First-principles data

formula & theory & specific surface energy [J/m^2] \\
\hline
Ti2V2AlC3 MAX phase(10-12) & r²SCAN & 2.45 \\